According to DFT (PBEsol), tetragonal gamma-LiAlO2 has a unit-cell parameter a of 5.165 Å, a lattice constant c of 6.251 Å, a mass density of 2.626 g/cm^3, an average nearest-neighbor distance ⟨dNN⟩ of 1.804 Å and a shortest nearest-neighbor distance of 1.760 Å. Experimentally, it has a = 5.169, c = 6.267 Å (γ) and a density of 2.615 g/cm³ (γ).
According to DFT-LDA, Heusler MnCo2Sb (Fm-3m) (remark: doubtful) has a density of states N(E) averaged over approximately EF ± 0.2 eV of 0.424 states/eV per atom and a spin polarisation near the Fermi level of 5.58 %.
At the DFT (PBEsol) level, MgZnO2 (Cm) shows a unit-cell parameter a of 11.77 Å, a b-axis lattice constant of 3.268 Å and a lattice constant c of 7.621 Å.
At the PBE+D3(BJ) level, neutral Se on the Sn site (Se_Sn) in a sheet of SnSe2 (calculated in a cell of 36 atoms) shows an E_vac − E_CBM of 5.27 eV.
According to PET-OMat-S (machine-learned potential), a neutral Sn monovacancy (V_Sn) (site 2 of 2) in EuSn3 (P4/mmm) (32-atom supercell, Eu-rich conditions) has a formation enthalpy of -0.06 eV.
At the SCAN level, In3AlP3Sb (Cm) shows a cell volume per atom of 26.2 Å³/atom.
According to DFT-LDA, an isolated sheet of PbSnS2 (Amm2) (1-layer-thick film) has a cleavage energy Ecl of 0.45 J/m2.
At the DFT (PBEsol) level, the (001) surface of InSc2N3 (Immm) (9.6 Å film) shows a surface energy per unit area of 2.71 J/m2.
At the DFT-LDA level, Mo substituting for Cr (6-fold site) in Cr2F5 (C2/c) (1 in 8) shows a unit-cell parameter a of 7.726 Å, a b-axis lattice constant of 7.268 Å, a lattice constant c of 7.013 Å, an average nearest-neighbor distance at the 6-coordinate dopant site of 2.001 Å and a lattice volume change on a per-atom basis of 2.712 %.
At the AM05 level, a neutral Ti monovacancy (V_Ti) in TiMoAl4 (Amm2) (-1% biaxial strain in the (010) plane of the ordered structure, 36-atom supercell) shows a density of states N(E) averaged over approximately EF ± 0.4 eV of 0.608 states/eV per atom.
According to DFT (PBE), the (111) surface of Ba2Si (Fm-3m) (9.3 Å film) (remark: doubtful: it includes the strain energy of another functional's geometry) has a surface energy per unit area of 0.32 J/m2.
According to DFT-LDA, the (100) surface of MoPtNi (Imm2) (4.0 Å film) has a density of states N(E) averaged over approximately EF ± 0.2 eV of 1.234 states/eV per atom.
At the PBE0 level, In6As2PSb3 (P31m) shows a calculated E_gap of 0.69 eV.
According to rVV10, a sheet of BP (P63/mmc) (4 layers) has a VBM depth below vacuum of 5.23 eV.
According to DFT-LDA, TiSnS4 (P2/m) has a density of states N(E) averaged over approximately EF ± 0.2 eV of 0.190 states/eV per atom.
According to DFT (PBEsol), a (0001) slab of Pt2Si3 (P63/mmc) (18.2 Å thin film) (remark: doubtful: it includes the strain energy of another functional's geometry) has a surface energy per unit area of 1.31 J/m2.
According to rev-vdW-DF2, an isolated sheet of Sb2S3 (R-3m) (2 ML) has a calculated E_gap of 0.51 eV. In the lab, bulk Sb2S3 (Pnma) shows a band gap of 1.78 eV (298 K, direct).
According to DFT (PBEsol), B substituting for Si (site 3 of 3) in Ge7Si3 (Cm) (1 in 9) has a unit-cell parameter a of 6.808 Å, a b-axis lattice constant of 3.935 Å, a lattice constant c of 16.13 Å, an average nearest-neighbor distance at the 4-coordinate dopant site of 2.135 Å and a lattice volume change on a per-atom basis of -2.876 %.
At the DFT (PBEsol) level, Ta3TiGe2Si6 (C2) (remark: doubtful: it includes the strain energy of another functional's geometry) shows a formation energy from the elements of -0.50 eV per atom.
According to DFT (PBEsol), Ti on the Zr site (Ti_Zr) in ZrNb3C4 (R-3m) (1 out of 4) has a unit-cell parameter a of 3.166 Å, a lattice constant c of 31.09 Å, an average nearest-neighbor distance at the 6-coordinate dopant site of 2.231 Å and a lattice volume change on a per-atom basis of -1.318 %.
At the DFT (PBE) level, ScBi2FeO6 (R3) shows a largest local magnetic moment (spin contribution) of 3.951 μ_B.
At the r2SCAN meta-GGA level, a film, in (100) orientation, of Al2Cu (ca. 9 Å thick, outermost aluminum exchanged for cobalt) (remark: doubtful) shows a spin polarisation near the Fermi level of -36.84 %.
According to vdW-DF-cx, Be substituting for Al (site 2 of 2) in GaAlAs2 (R3m) (1 in 8) (remark: doubtful: it includes the strain energy of another functional's geometry) has a substitutional energy of 1.20 eV.
According to DFT (PBE), a (100) slab of Mn2RuGe (Ama2) (6.1 Å thin film) has a work function φ of 4.59 eV.